{"formula": "O-deficient site (V_O) with added F close to the a-SiO2/a-InGaZnO4 interface", "case": "1.2 Å into the amorphous InGaZnO4 from interface 2", "xc": "HSE", "remark": "one site in one model; shallow levels aren't counted", "stable defect charge from VBM to CBM of amorphous InGaZnO4 [e]": 1}
{"formula": "missing O atom near the interface of amorphous Al2O3 with amorphous InGaZnO4", "case": "0.4 Å into the amorphous Al2O3 from interface 2", "xc": "HISS", "remark": "one site in one model; shallow levels aren't counted; includes a wider rearrangement of the stack; a lower structure may be missing", "stable defect charge from VBM to CBM of amorphous InGaZnO4 [e]": 2}
{"formula": "V_O–2F complex near the interface of a-HfO2 on a-InGaZnO4", "case": "0.8 Å into the amorphous InGaZnO4 from interface 1", "xc": "HISS", "remark": "one site in one model; shallow levels aren't counted; includes a wider rearrangement of the stack", "stable defect charge from VBM to CBM of amorphous InGaZnO4 [e]": 0.00}